With DD-RSH-CAM, we obtain for a carbon interstitial in zinc-blende GaAs [F-43m, #216] a d_min(C–As), q = +1 of 1.90 angstrom, a d_min(C–As), q = 0 of 1.83 angstrom and a d_min(C–As), q = -1 of 1.87 angstrom.
Calculations on carbon at the aluminum position in zinc-blende AlAs with r2SCAN meta-GGA yield a d_min(C–As), q = +1 of 2.13 angstrom, a distance of the C atom from the lattice site, charge +1 of 0.01 angstrom, a d_min(C–As), q = 0 of 2.14 angstrom, a distance of the C atom from the lattice site, charge 0 of 0.00 angstrom, a d_min(C–As), q = -1 of 2.19 angstrom and a distance of the C atom from the lattice site, charge -1 of 0.02 angstrom.
Calculations on a carbon interstitial in zinc-blende InAs with r2SCAN+rVV10 yield a d_min(C–As), q = +1 of 1.89 angstrom.